Calculated properties

DFT-HSE06 predicts that a Zn atom (bonded to 3 O at 1.92 to 2.00 Å; 6.2 Å into the amorphous InGa3Zn2O8 from the interface) in a stack of non-crystalline Al2O3 layer over a non-crystalline InGa3Zn2O8 underlayer (remark: one small model of the interface) has a zinc partial atomic charge (IAO scheme, ground state) of 1.51 e.
r²SCAN+rVV10 predicts that ZrO2 in the polar orthorhombic Pca2_1 structure with Gd replacing 6.25% and Ti replacing 3.12% of the cations, charge-balanced by vacancies on 1.56% of the O sites (fully relaxed, single Zr29Gd2TiO63 SQS) has a density of 6.082 g/cm³ and an effective polar optical phonon frequency of 285 cm-1.
DD-PBE0 predicts that interstitial O in amorphous In-Ga-Zn oxide (In:Ga:Zn = 3:2:1) (at a site where it rests at charge 0 as a peroxide ion, with O bonded to Ga at 1.94 Å, Ga at 2.00 Å, and O bonded to Zn at 1.97 Å, Zn at 2.35 Å, Fermi level at the conduction band minimum, against ½O2) (remark: a learned potential made the glass; not checked against measurements, and a related check on crystals missed; one site in one model) has an energy required to form the defect in charge state 0 of 1.18 eV and an energy required to form the defect in charge state -2 of -1.27 eV.
PBEsol ΔSCF on r²SCAN+rVV10 geometries predicts that a Si atom (in C4H12NSi; bonded to 2 C and N, and to O of the surface) of the adsorbed product of the step SiMe2(NMe2)2 → SiMe2(NMe2)* + NMe2* on clean α-Al2O3(0001) (0.73 nm⁻² coverage) (remark: not checked against measurements; the product may have lower forms) has a Si 2p3/2 BE shift vs. Si bonded to 2 N and 2 C in Me2Si(NMe2)2(g) of 0.68 eV.